DFT results

GaTaO4 in C2/m, (110) surface, 7.2 Å film / SCAN (remark: doubtful: it includes the strain energy of another functional's geometry) / surface energy: 0.86 J m⁻²
(11-20) Ga3AlAs3Sb surface in R3m, 10.2 Å slab / DFT (PBEsol) / surface energy: 0.63 J m⁻²
(010) MgY2Te4 surface in C2/m, 8.5 Å slab / DFT-LDA (remark: doubtful: it includes the strain energy of another functional's geometry) / surface energy: 0.61 J m⁻²
(010) Cu2CdGeSSe3 surface in Cm, 16.0 Å slab / AM05 (remark: doubtful: it includes the strain energy of another functional's geometry) / surface energy: 0.53 J m⁻²
(0001) CoAl3 surface in P6_3/mmc, 3.7 Å slab / r²SCAN+rVV10 / surface energy: 1.97 J m⁻²
(10-10) Zr2Fe3Si surface in P6_3/mmc, 4.3 Å slab / PBEsol+SOC (remark: doubtful: it includes the strain energy of another functional's geometry) / surface energy: 2.60 J m⁻²
(110) Hf2MoPd surface in Fm-3m, 4.6 Å slab / r²SCAN+D3(BJ)+SOC / surface energy: 2.39 J m⁻²
(100) HfGaAl surface in P4/nmm, 7.7 Å slab / HSE06 hybrid DFT (remark: doubtful: it includes the strain energy of another functional's geometry) / surface energy: 1.72 J m⁻²
Zr2PdAl in P4/mmm, (110) surface, 4.2 Å film / HSE12s (remark: doubtful: it includes the strain energy of another functional's geometry) / surface energy: 1.63 J m⁻²
Cd2SSe in Pmmn, (010) surface, 11.0 Å film / HSE06 hybrid DFT (remark: doubtful: it includes the strain energy of another functional's geometry) / surface energy: 0.27 J m⁻²
(100) SrTcO3 surface in C2/m, 6.1 Å slab / r²SCAN+D3(BJ)-ATM / surface energy: 0.63 J m⁻²
(110) Pd5Sn2 surface in Ibam, 11.5 Å slab / PET-OMAD-S (machine-learned potential) / surface energy: 1.11 J m⁻²